First-principles data

DFT (r2SCAN) gives Pa2AuAl3 intermetallic (P63/mmc, no. 194) a net magnetization of 0.00 μB per atom.